Simulation summary

| Crystal | Case | Method | Remark | Relative energy (polar Pca2_1 phase = 0) [meV per formula unit] |
|---|---|---|---|---|
| orthorhombic Pbca (antipolar) HfO2 doped with La at a 6.25% cation-site fraction and O-deficient through 1.56% compensating and 3.12% uncompensated O-site vacancies | fully relaxed Hf30La2O61 supercell, one special quasi-random structure | r2SCAN | not checked against measurements | -12.8 |
| ZrO2:Sc,V (3.12 and 3.12 cat%, respectively) in the monoclinic P21/c phase | fully relaxed Zr30ScVO64 supercell, one special quasi-random structure | r2SCAN+rVV10 | not checked against measurements | -30.2 |
| barium and niobium co-doped tetragonal-phase HfO2 (P42/nmc), at 3.12% and 6.25% of cation sites, respectively | fully relaxed Hf29Nb2BaO64 supercell, one special quasi-random structure | HSE06 on r2SCAN+rVV10 geometries | the same calculation in r2SCAN+rVV10 missed its lab check; the tetragonal cell is distorted, and is tetragonal only on average | 36.2 |
| antipolar orthorhombic Pbca Hf0.5Zr0.5O2 with cation fractions of 6.25% strontium and 12.5% tantalum | fully relaxed Hf13Zr13Ta4Sr2O64 supercell, one special quasi-random structure | HSE06 on r2SCAN+rVV10 geometries | not checked against measurements | -6.4 |
| t-ZrO2 (space group P42/nmc) co-doped with 3.12% Y and 3.12% Gd on cation sites plus 1.56% compensating V_O per O site | fully relaxed Zr30YGdO63 supercell, one special quasi-random structure | PBEsol | the same calculation in r2SCAN+rVV10 missed its lab check | -2.0 |
| HfO2 in the orthorhombic Pbcn structure with 6.25% Y and 3.12% Mo substitution on the cation sublattice | fully relaxed Hf29Y2MoO64 supercell, one special quasi-random structure | PBEsol | not checked against measurements | 60.2 |
| monoclinic (P21/c) ZrO2 with Y on 6.25% of the cation sites and Cl on 3.12% of the anion sites | stress-free, one quasi-random Zr30Y2O62Cl2 cell | PBEsol | not checked against measurements | -56.1 |
| Ti-doped m-Hf0.25Zr0.75O2 (P21/c), 6.25 cat% Ti | fully relaxed Zr23Hf7Ti2O64 supercell, one special quasi-random structure | HSE06 on r2SCAN+rVV10 geometries | not checked against measurements | -66.3 |